Calculated properties

With vdW-DF-cx, we obtain for rhombohedral Ca2CoRh3 [R-3m, rhombohedral] (remark: doubtful: it includes the strain energy of another functional's geometry) a ΔEf of -0.28 eV/atom. With HSE, we obtain for rhombohedral As2Cs3Ga3H3Sb [R3, rhombohedral] a ΔEf of -0.41 eV/atom. With r²SCAN+D3(BJ), we obtain for SrN3Br [P21/m] a ΔEf of -0.99 eV/atom. Calculations on trigonal CaCl6CsLa [P312, trigonal] with r²SCAN yield a ΔEf of -2.65 eV/atom. With r²SCAN, we obtain for tetragonal CuF5Fr2 [P4/mmm, tetragonal] a ΔEf of -2.37 eV/atom. With LDA, we obtain for tetragonal Ir3SrTi2 [P4/mmm, tetragonal] (remark: doubtful: it includes the strain energy of another functional's geometry) a ΔEf of -0.59 eV/atom. With HSE, we obtain for Cd2PbS2Te [I-4m2] a ΔEf of -0.54 eV/atom. Calculations on orthorhombic ordered In0.5Al0.5O [Pna21, orthorhombic] with GGA-PBEsol yield a ΔEf of -2.08 eV/atom. With r²SCAN+SOC, we obtain for monoclinic Al2AsB2N2Sb [Cm, monoclinic] a ΔEf of -0.44 eV/atom. With LDA, we obtain for tetragonal AgAlS4Si [I-4, tetragonal] a ΔEf of -0.90 eV/atom. With HSE, we obtain for orthorhombic Ba2Pt2Zn [Immm, orthorhombic] (remark: doubtful: it includes the strain energy of another functional's geometry) a ΔEf of -0.74 eV/atom. With SevenNet-l3i5 (machine-learned potential), we obtain for CoIrGe2 [Pmc21] a ΔEf of -0.28 eV/atom. With vdW-DF, we obtain for NbMoRhAl5 [Pmm2] (remark: doubtful: it includes the strain energy of another functional's geometry) a ΔEf of -0.39 eV/atom. With BEEF-vdW, we obtain for BaPd2P4 [I4/mmm] a ΔEf of -0.65 eV/atom. Calculations on tetragonal AlNSc2Zr [P4/mmm, tetragonal] with r²SCAN yield a ΔEf of -1.15 eV/atom. With SevenNet-0 (machine-learned potential), we obtain for monoclinic NiPd3W [Cm, monoclinic] a ΔEf of -0.08 eV/atom. Calculations on ScHf2B6 [P6/mmm] with PET-OMat-S (machine-learned potential) yield a ΔEf of -0.97 eV/atom. With PET-MAD-S 1.6+D3(BJ) (machine-learned potential), we obtain for monoclinic S2Sb4Se3Te [Pm, monoclinic] a ΔEf of -0.28 eV/atom. Calculations on tetragonal F4GeIn2 [I4/mmm, tetragonal] with MS0 (remark: doubtful: it includes the strain energy of another functional's geometry) yield a ΔEf of -1.70 eV/atom. Calculations on triclinic Al4Cl4SSe3 [P1, triclinic] with rMS-RPBEl (remark: doubtful: it includes the strain energy of another functional's geometry) yield a ΔEf of -1.17 eV/atom. With GGA-PBEsol, we obtain for rhombohedral PdSrZn2 [R3m, rhombohedral] a ΔEf of -0.43 eV/atom. Calculations on hexagonal RuSi2W [P-6m2, hexagonal] with LDA yield a ΔEf of -0.29 eV/atom. With r²SCAN+rVV10, we obtain for tetragonal Al3Ba2GaTe8 [P-42m, tetragonal] (remark: doubtful: it includes the strain energy of another functional's geometry) a ΔEf of -1.02 eV/atom. With GGA-PBEsol, we obtain for orthorhombic InIr3Mg2Ru3Sn3 [Imm2, orthorhombic] a ΔEf of -0.22 eV/atom.